Q: What does r2SCAN+rVV10//rev-vdW-DF2 give for Si3H8* → SiH3SiH2SiH2* + H* on the Si-terminated CoSi2(111) surface (remark: not checked against measurements; an adsorbed state has a lower form, perhaps behind a barrier; a pose with a barely broken bond is lower)?
A: The reaction energy at infinite separation of the adsorbed species is -1.30 eV.

Q: What does r2SCAN+rVV10//rev-vdW-DF2 give for the F-transfer step from adsorbed Al(CH3)3F to the Ru(0001) surface, Al(CH3)3F* → Al(CH3)3* + F* (remark: this method puts whole depositions too far uphill; a bond is so stretched that an adsorbate may be little more than its pieces; a pose with a barely broken bond is lower)?
A: The reaction energy at infinite separation of the adsorbed species is 1.40 eV.